Simulation summary

Within transition-state theory on rev-vdW-DF2//r2SCAN+rVV10, the reaction C2H2N3* + H2O → triazole + OH* at a full inhibitor layer of 1,2,4-triazole (bound by triazole + OH* → C2H2N3* + H2O; 3.4 per nm²) on a-SiO2 with a surface OH coverage of 4.1 per nm² (in-plane cell area 1.45 nm², pressure of the gas 10 Pa) (remark: r2SCAN+rVV10 missed its lab check on layers' densities and losses; one patch of a glass that a learned potential made; the loss may only thin the layer; the slab has a lower form) is found to have a log10 of the net rate per site in s⁻¹, ignoring competing reactions (150 °C) of 4.5, a log10 of the net rate per site in s⁻¹, ignoring competing reactions (250 °C) of 4.0, a log10 of the net rate per site in s⁻¹, ignoring competing reactions (350 °C) of 3.5 and a log10 of the net rate per site in s⁻¹, ignoring competing reactions (450 °C) of 3.1.
the reaction Ni(CH2CHCH2)2(g) + Si2H6(g) → NiSi2(s) + CH3CHCH2(g) + CH2CCH2(g) + 3 H2(g) was studied in ωB97M-V with measured sublimation enthalpies and rev-vdW-DF2's formation energy of the solid (remark: this method missed its lab check), where its reaction enthalpy at 298 K equals -2.07 eV.
Within PBE0-D3(BJ)//ωB97X-D3(BJ), the gas-phase dissociative electron attachment e⁻ + ZrCpH3 → ZrCpH2 + H⁻ (remark: not checked against measurements) is found to have a thermochemical threshold energy at 0 K of 2.39 eV.
The initial uptake of GeH4 with no inhibitor on clean Si(100)-p(2×2) with buckled dimers vs. amorphous SiO2 with 4.1 OH/nm² (precursor pressure of 10 Pa) was studied in transition-state theory on rev-vdW-DF2//r2SCAN+rVV10 (no better than guessing on published processes) (remark: this method missed its lab check on sticking probabilities; first steps on ideal surfaces, not a film's selectivity; one patch of a glass that a learned potential made; the reference surface relaxed to a lower form; the slab has a lower form; this approach missed its lab check on selectivity; uptake on bare Si may be too low), where its log10 of the uptake rate on bare Si over that on SiO2 (400 °C) equals 10.5, its log10 of the uptake rate on bare Si over that on SiO2 (500 °C) equals 9.1 and its log10 of the uptake rate on bare Si over that on SiO2 (600 °C) equals 7.3.
Pca2₁ ZrO2 with 3.12% Ca on cation sites, compensated by vacancies on 1.56% of O sites ((111) epitaxial film, 0% biaxial strain, alloy modeled by one Zr31CaO63 SQS) was studied in r2SCAN+rVV10, where its volume per cation site equals 34.08 Å³, its mean polar displacement of the anions from their fluorite sites equals 0.275 Å and its mean in-plane stress (positive if tensile) equals 0.1 GPa.
Within HSE06 + transition-state theory with a kT/h prefactor, Si dangling bond back-bonded to two Si and one O near the interface of the HfO2/SiO2/Si(001) stack (0.6 Å into the Si from interface 1, the upper (001) face of Si against SiO2, total charge 0, reaction: Si-H → bare Si + H in a nearby bond) (remark: one path at one site in one model; the products have a lower arrangement; this method missed its lab check) is found to have a log10 of the zero-point-corrected reverse rate per second (at 125 °C) of 5.1 and a log10 of the zero-point-corrected reverse rate per second (at 400 °C) of 8.5.
Within r²SCAN, a Zn atom (bonded to 4 O; 3.96 Å from the defect) at an O vacancy holding one H (charge -1; as H on metal; the missing O was bonded to 4 Zn; nearest metals Zn at 1.8 Å, Zn at 1.9 Å, Zn at 2.2 Å, Zn at 2.8 Å and Zn at 3.4 Å) in a-InZnO (In:Zn = 1:5) (remark: not checked against measurements; a learned potential made the glass; it may ionize in a larger cell; metals trap two of the electrons, and in HSE06 such forms are almost never as stable as charge +1; without the cell's charged background, about 0.2 eV higher per unit of positive charge; with the core hole its sign may differ) is found to have an initial-state Zn 1s binding-energy shift (relative to its element's mean in the defect-free film) of -0.21 eV and an initial-state Zn 1s binding-energy shift (relative to the same atom without the defect) of 0.39 eV.
Within rev-vdW-DF2, an adlayer of Cp on Mo/N-terminated β-Mo2N(001) (slab cell with a surface area of 1.08 nm²) (remark: not checked against measurements; a forced packing, past saturation; the program warned about an electronic state) is found to have a mean formation energy per adsorbate (5.6 per nm², against CH4(g) and H2(g)) of 5.41 eV.
a rock-salt MgO supercell with 4 of its 16 Mg atoms replaced by Be (one quasi-random cell, (111) film clamped to the lattice of TiN, space group P1, pseudocubic axes a ≤ b ≤ c, single domain at 0 K and fixed strain) was studied in GGA-PBEsol (remark: the same calculation in r2SCAN+rVV10 missed its lab check; for one orientation of the dopants; r2SCAN+rVV10 misses the rise in permittivity seen in real (Be,Mg)O films), where its lowest principal static permittivity equals 9.35, its middle principal static permittivity equals 9.79 and its highest principal static permittivity equals 12.0.
An In atom (bonded to 4 O; 3.66 Å from the defect) at an O vacancy (charge +2; the missing O was bonded to 1 In, 1 Ga and 2 Zn; nearest metals Zn at 2.0 Å, Ga at 2.1 Å, Zn at 2.1 Å, In at 2.9 Å and Zn at 3.1 Å) in amorphous InGaZnO4 of low density (4.75 g/cm³) was studied in r²SCAN (remark: such values missed their lab check, which had only other elements; a learned potential made the glass), where its quadrupole coupling C_Q of ¹¹⁵In equals -378 MHz and its field-gradient asymmetry η equals 0.66.
gaseous GaHBr2 (name: dibromohydridogallium) was studied in binary-encounter-Bethe (BEB) theory on Hartree-Fock orbitals with an ωB97M-V threshold (remark: not checked against measurements), where its total electron-impact ionization cross section at 12 eV equals 0.304 Å², its total electron-impact ionization cross section at 15 eV equals 2.10 Å², its total electron-impact ionization cross section at 20 eV equals 4.97 Å², its total electron-impact ionization cross section at 30 eV equals 8.32 Å², its total electron-impact ionization cross section at 50 eV equals 10.7 Å² and its total electron-impact ionization cross section at 70 eV equals 10.9 Å².
Within r2SCAN on HSE06 geometries, a defect pair of nitrogen substituting for oxygen and a magnesium vacancy in MgO (Fm-3m) (charge -2, spin 1/2, about C4v symmetry, nucleus: O with 5 Mg at 1.97 to 2.05 Å, 3.11 Å from the atom with the most spin, mean of 4 alike) is found to have a quadrupole coupling eQVzz/h of ¹⁷O of 1.34 MHz and a net spin on the atom (in its Voronoi cell) of 0.014 electrons.
the gas-phase reaction AlH2(Me-amd) → AlH2(CH3NC(CH3)NCH2) + H (Me-amd: N,N'-dimethylacetamidinate) was studied in ωB97M-V//PBE0-D3(BJ) (remark: not checked against measurements), where its reaction enthalpy at 298 K equals 366.7 kJ/mol.
Within rev-vdW-DF2, an adlayer of Cp on Si/Ti-terminated C54-TiSi2(131) (axes a < b < c) (1.11 nm² cell) (remark: not checked against measurements) is found to have a mean formation energy per adsorbate (0.9 per nm², against CH4(g) and H2(g)) of 3.81 eV, a mean formation energy per adsorbate (1.8 per nm², against CH4(g) and H2(g)) of 3.90 eV, a mean formation energy per adsorbate (2.7 per nm², against CH4(g) and H2(g)) of 4.39 eV and a mean formation energy per adsorbate (3.6 per nm², against CH4(g) and H2(g)) of 4.72 eV.
Within r²SCAN, chlorine substituting for aluminum in Al3V (I4/mmm) (Al on 2b sites, Al3Ti prototype (D0_22)) (remark: it's magnetic in only some functionals) is found to have a relaxation volume (256-site supercell) of 8.7 Å³, a distance from the defect atom to the nearest V atom of 2.44 Å and a displacement of the Cl defect atom from the center of its site of 0.42 Å.
Arsenic substituting for aluminum in α-Al2O3 (charge +1, spin 1/2, about C3 symmetry, nucleus: Al with 6 O at 1.85 to 1.97 Å, 3.54 Å from the atom with the most spin, mean of 3 alike) was studied in DD-PBE0 on HSE06 geometries (remark: this charge is never the stable one), where its net spin on the atom (in its Voronoi cell) equals 0.002 electrons.
Within ωB97M-V/SMD//B3LYP-D4, Si(NH2)(OH)2–NHSiH3 in an aqueous environment (starting structure, before any attack on the bond at the dash) is found to have a Si-N Wiberg bond order (bond to the leaving group) of 0.77, an intrinsic atomic orbital charge on the central Si of 1.86 e, an intrinsic atomic orbital charge on the leaving N of -1.21 e, a HOMO energy of -9.801 eV and a LUMO energy (may be a diffuse state) of 0.714 eV.
an isolated neutral Si–As atom pair (lowest state found, E(AB) − E(A) − E(B)) was studied in scalar-relativistic CCSD(T) (remark: not checked against measurements), where its interaction energy (1.8 Å apart) equals -1.685 eV and its interaction energy (2 Å apart) equals -2.927 eV.
the gas-phase electron-impact dissociative ionization WO2Cl + e⁻ → Cl⁺ + WO2 + 2e⁻ was studied in B2GP-PLYP-D3(BJ)//ωB97X-D3(BJ) (remark: not checked against measurements), where its thermochemical threshold energy at 0 K equals 17.78 eV.
The reaction Hf(NEtMe)4 → Hf(NEtMe)3* + NEtMe* (Hf(NEtMe)4 = tetrakis(ethylmethylamido)hafnium) at a full inhibitor layer of 3-hexyne (bound by hexyne → C6H9* + ½ H2; 3.2 per nm²) on clean Ru(0001) (in-plane cell area 1.57 nm², pressure of the gas 10 Pa) was studied in transition-state theory on optB88-vdW//r2SCAN+rVV10 (remark: not checked against measurements; from a constrained structure, not a true saddle; the final products' energy is unknown; the inhibitors move aside, over an unknown barrier; with estimated vibrations), where its log10 of the net rate per site in s⁻¹, ignoring competing reactions (150 °C) equals -49.9, its log10 of the net rate per site in s⁻¹, ignoring competing reactions (250 °C) equals -41.7 and its log10 of the net rate per site in s⁻¹, ignoring competing reactions (350 °C) equals -36.1.
Within GGA-PBEsol, TiO2 in the rutile structure with Sr on 1 of the Ti sites and H on 2 of the interstitial sites in 8 formula units (stress-free monoclinic cell (Cm), most stable ordering examined, axes of the rutile prototype with a ≤ b, constant-strain values for one domain at 0 K) (remark: the same calculation in r2SCAN+rVV10 missed its lab check; the rutile cell is partly reconstructed; functionals disagree on how polar it is; undoped rutile TiO2 comes out much too soft) is found to have a lowest principal static permittivity of 15.4, a middle principal static permittivity of 36.3 and a highest principal static permittivity of 66.8.
Within r2SCAN + T-matrix and Boltzmann transport, Na on Si's site in 4H-SiC (P63mc) (4H polytype, quasi-cubic (k) Si site, charge -3, no free-carrier scattering, 1e20 defects/cm³, averaged over directions) (remark: this method missed its lab check on dopants that give free carriers; the defect's scattering is probably a little low) is found to have a reduction of the lattice thermal conductivity at 300 K of 48 % and an added thermal resistivity at 300 K of 2.1 m K/kW.
PH3* → PH2* + H* on Al/Co-terminated CoAl(110) was studied in harmonic transition-state theory on rev-vdW-DF2 (remark: this method missed its lab check on barriers; the saddle is mainly another motion than the bond's breaking), where its log10 of the forward rate constant in s⁻¹ (200 °C) equals 11.2, its log10 of the forward rate constant in s⁻¹ (300 °C) equals 11.3, its log10 of the forward rate constant in s⁻¹ (400 °C) equals 11.4, its log10 of the backward rate constant in s⁻¹ (300 °C, per site at unit coverages) equals 2.0 and its log10 of the reaction probability per collision from the gas (300 °C) equals 0.0.
Within transition-state theory on optB88-vdW//r2SCAN+rVV10, the reaction MoCp2H2 → MoH(C5H5)2* + H* (MoCp2H2 = bis(cyclopentadienyl)dihydridomolybdenum) at a full inhibitor layer of (dimethylamino)trimethylsilane (bound by SiMe3(NMe2) → SiC5H14N* + ½ H2; 2.0 per nm²), less one molecule per cell, on clean Mo(110) (in-plane cell area 1.54 nm², pressure of the gas 10 Pa) (remark: not checked against measurements; from a constrained structure, not a true saddle; the true top may be higher; with estimated vibrations) is found to have a log10 of the reverse rate constant in s⁻¹ (250 °C) of 8.6 and a log10 of the reaction probability per collision (250 °C) of 0.0.